Simulation summary

[r2SCAN+D3(BJ)] CH3Cl (Cmc21), under an applied pressure of 3 GPa (remark: without LO-TO splitting): highest optical phonon frequency at Γ = 3212 cm⁻¹